monoclinic Sn2ZnF6 (P21/c, no. 14) was studied in r²SCAN shifted to the HSE06 gap, where its direct-transition absorption onset at α = 1 × 10⁴ cm⁻¹ equals 5.28 eV, its computed absorption threshold measured from the band-gap energy equals 0.16 eV, its direct-transition absorption onset at α = 10 × 10⁴ cm⁻¹ equals 5.41 eV, its direct-transition absorption coefficient α(589 nm) equals 0.00 per μm and its η_max of an ideal 0.5 μm thick solar cell (direct transitions only) equals 0.0 %.
triclinic C24H32CuN8O4S2 (P-1, no. 2) was studied in r²SCAN+rVV10 shifted to the HSE06 gap, where its direct-transition absorption onset at α = 1 × 10⁴ cm⁻¹ equals 3.91 eV, its computed absorption threshold measured from the band-gap energy equals 0.22 eV, its direct-transition absorption onset at α = 10 × 10⁴ cm⁻¹ equals 5.37 eV, its direct-transition absorption coefficient α(589 nm) equals 0.00 per μm and its η_max of an ideal 0.5 μm thick solar cell (direct transitions only) equals 0.2 %.